Simulation summary

When gaseous BCl3(NCMe) (name: (acetonitrile)trichloroboron) is calculated with binary-encounter-Bethe (BEB) theory on Hartree-Fock orbitals with an ωB97M-V threshold (remark: this method missed its lab check), the peak total electron-impact ionization cross section is 17.1 Å². We ran binary-encounter-Bethe (BEB) theory on Hartree-Fock orbitals with an ωB97M-V threshold on gaseous NbF4(OiPr) (name: tetrafluoro(isopropoxo)niobium) (remark: not checked against measurements) and found that its peak total electron-impact ionization cross section is 15.1 Å² and its electron energy at the peak of the ionization cross section is 102 eV. We ran binary-encounter-Bethe (BEB) theory on G0W0 levels//ωB97X-D3(BJ) on gaseous PtBr3 (name: platinum tribromide) (remark: not checked against measurements) and found that its peak total electron-impact ionization cross section is 19.0 Å² and its electron energy at the peak of the ionization cross section is 64 eV. We ran binary-encounter-Bethe (BEB) theory on Hartree-Fock orbitals with an ωB97M-V threshold on gaseous GaMe2(OtBu) (name: (tert-butoxo)dimethylgallium) (remark: this method missed its lab check) and found that its peak total electron-impact ionization cross section is 20.6 Å². When gaseous La(NCO)3 (name: tris(isocyanato)lanthanum) is calculated with binary-encounter-Bethe (BEB) theory on Hartree-Fock orbitals with an ωB97M-V threshold (remark: not checked against measurements), the peak total electron-impact ionization cross section is 16.6 Å² and the electron energy at the peak of the ionization cross section is 91 eV. When gaseous P(OMe)2 (name: dimethoxophosphorus) is calculated with binary-encounter-Bethe (BEB) theory on Hartree-Fock orbitals with an ωB97M-V threshold (remark: this method missed its lab check), the peak total electron-impact ionization cross section is 11.4 Å². We ran binary-encounter-Bethe (BEB) theory on G0W0 levels//ωB97X-D3(BJ) on gaseous V(NEtMe)4 (name: tetrakis(ethylmethylamido)vanadium) (remark: not checked against measurements) and found that its peak total electron-impact ionization cross section is 52.5 Å² and its electron energy at the peak of the ionization cross section is 73 eV. When gaseous GeMe3(acac) (name: (acetylacetonato)trimethylgermane) is calculated with binary-encounter-Bethe (BEB) theory on G0W0 levels//ωB97X-D3(BJ) (remark: this method missed its lab check), the peak total electron-impact ionization cross section is 29.4 Å². When gaseous SnMe2(SiH3) (name: dimethyl(silyl)tin) is calculated with binary-encounter-Bethe (BEB) theory on G0W0 levels//ωB97X-D3(BJ) (remark: this method missed its lab check), the peak total electron-impact ionization cross section is 16.2 Å². When gaseous FeI(CO)3 (name: tricarbonyliodoiron) is calculated with binary-encounter-Bethe (BEB) theory on G0W0 levels//ωB97X-D3(BJ) (remark: not checked against measurements; a ground state's spin is unsure), the peak total electron-impact ionization cross section is 17.7 Å² and the electron energy at the peak of the ionization cross section is 85 eV. We ran binary-encounter-Bethe (BEB) theory on G0W0 levels//ωB97X-D3(BJ) on gaseous WH2Cl (name: chlorodihydridotungsten) (remark: not checked against measurements) and found that its peak total electron-impact ionization cross section is 10.5 Å² and its electron energy at the peak of the ionization cross section is 64 eV. When gaseous AlH3(PMe3) (name: trihydrido(trimethylphosphine)aluminium) is calculated with binary-encounter-Bethe (BEB) theory on G0W0 levels//ωB97X-D3(BJ) (remark: this method missed its lab check), the peak total electron-impact ionization cross section is 17.8 Å². We ran binary-encounter-Bethe (BEB) theory on G0W0 levels//ωB97X-D3(BJ) on gaseous WF2 (name: tungsten difluoride) (remark: not checked against measurements; a ground state's spin is unsure) and found that its peak total electron-impact ionization cross section is 7.74 Å² and its electron energy at the peak of the ionization cross section is 82 eV. We ran binary-encounter-Bethe (BEB) theory on G0W0 levels//ωB97X-D3(BJ) on gaseous BCl2(SMe) (name: dichloro(methanethiolato)borane) (remark: this method missed its lab check) and found that its peak total electron-impact ionization cross section is 15.3 Å². We ran binary-encounter-Bethe (BEB) theory on G0W0 levels//ωB97X-D3(BJ) on gaseous IrMeF2 (name: difluoro(methyl)iridium) (remark: not checked against measurements) and found that its peak total electron-impact ionization cross section is 11.5 Å² and its electron energy at the peak of the ionization cross section is 88 eV. We ran binary-encounter-Bethe (BEB) theory on Hartree-Fock orbitals with an ωB97M-V threshold on gaseous ZnCl(OSiH3) (name: chloro(siloxo)zinc) (remark: this method missed its lab check) and found that its peak total electron-impact ionization cross section is 11.0 Å². We ran binary-encounter-Bethe (BEB) theory on Hartree-Fock orbitals with an ωB97M-V threshold on gaseous SiHFBrI (name: bromofluoroiodosilane) (remark: this method missed its lab check) and found that its peak total electron-impact ionization cross section is 12.3 Å². We ran binary-encounter-Bethe (BEB) theory on G0W0 levels//ωB97X-D3(BJ) on gaseous BMe(NH3) (name: ammine(methyl)boron) (remark: this method missed its lab check) and found that its peak total electron-impact ionization cross section is 9.99 Å². We ran binary-encounter-Bethe (BEB) theory on G0W0 levels//ωB97X-D3(BJ) on gaseous Y(SMe)3 (name: tris(methanethiolato)yttrium) (remark: not checked against measurements) and found that its peak total electron-impact ionization cross section is 27.2 Å² and its electron energy at the peak of the ionization cross section is 62 eV. When gaseous GaBr3(SMe2) (name: tribromo(dimethyl sulfide)gallium) is calculated with binary-encounter-Bethe (BEB) theory on Hartree-Fock orbitals with an ωB97M-V threshold (remark: this method missed its lab check), the peak total electron-impact ionization cross section is 22.9 Å². We ran binary-encounter-Bethe (BEB) theory on Hartree-Fock orbitals with an ωB97M-V threshold on gaseous GaMe2(NCO) (name: (isocyanato)dimethylgallium) (remark: this method missed its lab check) and found that its peak total electron-impact ionization cross section is 12.5 Å². We ran binary-encounter-Bethe (BEB) theory on G0W0 levels//ωB97X-D3(BJ) on gaseous MnI(CO) (name: carbonyliodomanganese) (remark: not checked against measurements) and found that its peak total electron-impact ionization cross section is 12.3 Å² and its electron energy at the peak of the ionization cross section is 70 eV. When gaseous AsH(OiPr)2 (name: diisopropoxyarsine) is calculated with binary-encounter-Bethe (BEB) theory on Hartree-Fock orbitals with an ωB97M-V threshold (remark: this method missed its lab check), the peak total electron-impact ionization cross section is 22.0 Å². We ran binary-encounter-Bethe (BEB) theory on G0W0 levels//ωB97X-D3(BJ) on gaseous Mn(OH)(CO)3 (name: tricarbonyl(hydroxo)manganese) (remark: not checked against measurements) and found that its peak total electron-impact ionization cross section is 15.0 Å² and its electron energy at the peak of the ionization cross section is 97 eV. We ran binary-encounter-Bethe (BEB) theory on G0W0 levels//ωB97X-D3(BJ) on gaseous ZnHCl (name: chlorohydridozinc) (remark: this method missed its lab check) and found that its peak total electron-impact ionization cross section is 6.83 Å². We ran binary-encounter-Bethe (BEB) theory on Hartree-Fock orbitals with an ωB97M-V threshold on gaseous GaH(OH2) (name: aquahydridogallium) (remark: this method missed its lab check) and found that its peak total electron-impact ionization cross section is 6.57 Å². We ran binary-encounter-Bethe (BEB) theory on G0W0 levels//ωB97X-D3(BJ) on gaseous HfEtCl2 (name: dichloro(ethyl)hafnium) (remark: not checked against measurements) and found that its peak total electron-impact ionization cross section is 17.9 Å² and its electron energy at the peak of the ionization cross section is 67 eV. We ran binary-encounter-Bethe (BEB) theory on Hartree-Fock orbitals with an ωB97M-V threshold on gaseous AlH(OtBu) (name: (tert-butoxo)hydridoaluminium) (remark: this method missed its lab check) and found that its peak total electron-impact ionization cross section is 15.3 Å². When gaseous GaCl2(NMe2) (name: dichloro(dimethylamido)gallium) is calculated with binary-encounter-Bethe (BEB) theory on Hartree-Fock orbitals with an ωB97M-V threshold (remark: this method missed its lab check), the peak total electron-impact ionization cross section is 16.0 Å². When gaseous SiMe3(OEt) (name: ethoxytrimethylsilane) is calculated with binary-encounter-Bethe (BEB) theory on Hartree-Fock orbitals with an ωB97M-V threshold (remark: this method missed its lab check), the peak total electron-impact ionization cross section is 18.4 Å². When gaseous Mg(thd)2 (name: bis(2,2,6,6-tetramethyl-3,5-heptanedionato)magnesium) is calculated with binary-encounter-Bethe (BEB) theory on Hartree-Fock orbitals with an ωB97M-V threshold (remark: this method missed its lab check), the peak total electron-impact ionization cross section is 59.4 Å². When gaseous SbH2(SH) (name: dihydrido(sulfanyl)antimony) is calculated with binary-encounter-Bethe (BEB) theory on Hartree-Fock orbitals with an ωB97M-V threshold (remark: this method missed its lab check), the peak total electron-impact ionization cross section is 9.76 Å².